atomic O adsorbed on Si0.5Ge0.5(100)-(2×1), with one H on each dimer atom, coverage 0.82 per nm²; r2SCAN+rVV10 (remark: not checked against measurements; one random arrangement of the alloy; a bond of the surface opens); E_ad (negative values indicate attraction to the surface) -6.43 eV; adsorption energy relative to ½ O2 -3.59 eV
pyridine adsorbed on Mo(110), with half a layer of O in threefold hollows (2×1), coverage 0.89 per nm², intact; RPA@PBEsol//r2SCAN+rVV10 (remark: not checked against measurements); E_ad (negative values indicate attraction to the surface) -1.04 eV
H2S adsorbed on the clean Ru(0001) surface, coverage 0.99 per nm², intact; rev-vdW-DF2 (remark: the same calculation in r2SCAN+rVV10 missed its lab check; at best metastable, as a reacted form is lower in r2SCAN+rVV10); E_ad (negative values indicate attraction to the surface) -1.17 eV
phenol adsorbed on α-cristobalite SiO2(101) with 4.9 single silanols per nm², coverage 0.61 per nm², intact; r2SCAN+rVV10 (remark: this method missed its lab check); E_ad (negative values indicate attraction to the surface) -0.90 eV
SiH2I2 adsorbed on silicon (100)-(2×1) terminated with one F per dimer atom, coverage 0.85 per nm², intact; ωB97M-V//r2SCAN+rVV10 (remark: not checked against measurements; at best metastable, as a reacted form is lower in r2SCAN+rVV10); E_ad (negative values indicate attraction to the surface) -0.44 eV
atomic H adsorbed on 4H-SiC(000-1), with one H on each top C atom, coverage 1.02 per nm²; rev-vdW-DF2//r2SCAN+rVV10 (remark: not checked against measurements); E_ad (negative values indicate attraction to the surface) -0.09 eV; adsorption energy relative to ½ H2 2.34 eV
CO adsorbed on amorphous HfO2 with 6.7 F per nm², coverage 0.84 per nm², intact; ωB97M-V//r2SCAN+rVV10 (remark: not checked against measurements; one small patch, and a learned potential made the glass; the surface is metastable, as it has a lower form); E_ad (negative values indicate attraction to the surface) -0.55 eV
atomic Cl adsorbed on bare monoclinic ZrO2(-111), coverage 0.75 per nm²; HSE06-D3//r2SCAN+rVV10 (remark: not checked against measurements); E_ad (negative values indicate attraction to the surface) -1.55 eV; adsorption energy relative to ½ Cl2 -0.24 eV
CNMe adsorbed on hydroxylated α-Al2O3(0001), with 15.3 bridging OH per nm², coverage 0.73 per nm², intact; rev-vdW-DF2//r2SCAN+rVV10 (remark: not checked against measurements); E_ad (negative values indicate attraction to the surface) -0.37 eV
atomic I adsorbed on Al/Ni-terminated NiAl(110) precovered with 3.2 I per nm², 0.94 nm² cell; RPBE//rev-vdW-DF2 (remark: the same calculation in rev-vdW-DF2 missed its lab check on clean surfaces); adsorption energy, with more negative values meaning stronger binding -2.15 eV; weakening of adsorption relative to the clean surface (positive if weaker) -0.01 eV
SiMe2(NMe2)2 adsorbed on hydroxylated rutile SnO2(110), with 4.7 terminal OH and 4.7 bridging OH per nm², coverage 0.78 per nm², intact; ωB97M-V//r2SCAN+rVV10 (remark: not checked against measurements; depends on the slab's thickness); E_ad (negative values indicate attraction to the surface) -0.78 eV
O2 adsorbed on the clean Ir(111) surface, coverage 0.98 per nm², intact; vdW-DF2 (remark: the same calculation in r2SCAN+rVV10 missed its lab check); E_ad (negative values indicate attraction to the surface) -1.30 eV